Calculated properties

At the PBE level, AcIO (space group Pnma, #62) shows a heat of formation of -2.6 eV per atom. At the PBE level, CuRhRuZr₆ (space group I4cm, #108) shows a heat of formation of -0.4 eV per atom. According to r2SCAN+rVV10, CaIn₂Pb₂ (space group Cmmm, #65) has a heat of formation of -0.3 eV per atom. At the r2SCAN level, YAuPb (space group Pnma) (no spin) shows a heat of formation of -0.6 eV per atom. According to HSE06+D3, H3Br4O2Cl (space group P1) has a heat of formation of -0.4 eV per atom. According to HSE06, CsF₆Sb (space group P6₃mc, #186) has a heat of formation of -2.6 eV per atom. At the r2SCAN level, Au₃CuKZn (space group P-6m2, #187) shows a heat of formation of -0.2 eV per atom. According to r2SCAN, FeNa₅O₃ (space group Ama2, #40) has a heat of formation of -1.3 eV per atom. According to r2SCAN, Pd5Be2Tl (space group P4/mmm) has a heat of formation of -0.4 eV per atom. At the r2SCAN+U level, FeK₃O₄ (space group Fmm2, #42) shows a heat of formation of -1.5 eV per atom. According to r2SCAN, CoO₆Sr₂Ti (space group P4/mbm, #127) has a heat of formation of -2.7 eV per atom. At the r2SCAN level, Na3Li3B2N4 (space group P-4) (no spin) shows a heat of formation of -0.8 eV per atom.